DFT results

According to HSE06 on r2SCAN geometries, carborundum (P6₃mc) (4H, (112̄2)[112̄3̄] shear, all other stress components relaxed) (remark: the same calculation in r2SCAN missed its lab check) has an ideal shear strength τ_max (estimated at the strain where the r2SCAN stress peaks) of 58.4 GPa.
According to PBEsol + Boltzmann transport with a constant relaxation time, α-titanium silicocarbide (relaxed using the r2SCAN functional) (remark: the same calculation in r2SCAN missed its lab check on Hall coefficients for a constant mean free path) has a weak-field ordinary Hall coefficient at 295 K with the magnetic field along the a axis of -7.33 ×10⁻¹⁰ m³/C, a low-field ordinary Hall coefficient RH at 295 K for B ∥ c of 0.414 ×10⁻¹⁰ m³/C and an orientation-averaged normal Hall coefficient at 295 K (low field, negative for n-type conduction) of -4.75 ×10⁻¹⁰ m³/C.